Simulation summary

At the GGA-PBE level, the (100) surface of Ag$_{2}$CuSn (#31) (9.5 Å thick film) shows a mean density of states in a window of roughly ±0.2 eV centred on E$_{F}$ of 0.248 states/eV per atom.
At the GGA-PBEsol level, the (001) surface of B20 nickel monosilicide (6.7 Å thick film) (remark: doubtful: the average over energy may be far from the value at the Fermi level itself, and can even change the other way) shows a mean density of states in a window of roughly ±0.2 eV centred on E$_{F}$ of 0.373 states/eV per atom.
According to SCAN, a (010) slab of WMo (film thickness ~9 Å, {110}-oriented with respect to the parent cubic axes, Ta in place of the outermost Mo) has a mean density of states in a window of roughly ±0.2 eV centred on E$_{F}$ of 0.621 states/eV per atom.
At the r²SCAN level, CsCl-type MnPd (remark: not the ground state) shows a mean density of states in a window of roughly ±0.2 eV centred on E$_{F}$ of 0.495 states/eV per atom, a spin polarization P close to the Fermi level of -46.82 % and a largest local magnetic moment (spin contribution) of 4.101 μ_B. In the lab, MnPd (CuAuI type, P4/mmm) shows an ordered moment of 4.4 μB (for Mn, 298 K, neutron diffraction).
According to r²SCAN+rVV10+SOC, NaAuPb (#69) has a mean density of states in a window of roughly ±0.2 eV centred on E$_{F}$ of 0.285 states/eV per atom.
At the GGA-PBEsol level, the (110) surface of GdYN$_{2}$ (#123) (9.8 Å thick film) shows a mean density of states in a window of roughly ±0.2 eV centred on E$_{F}$ of 0.015 states/eV per atom and a largest local magnetic moment (spin contribution) of 6.784 μ_B.
According to GGA-PBEsol, the (001) surface of rutile-type tungsten dioxide (5.3 Å thick film) has a mean density of states in a window of roughly ±0.2 eV centred on E$_{F}$ of 0.187 states/eV per atom.
At the PBE+D3(BJ) level, a freestanding sheet of Hf₂SSeTe₂ (No. 6) (2L) shows a mean density of states in a window of roughly ±0.2 eV centred on E$_{F}$ of 0.185 states/eV per atom.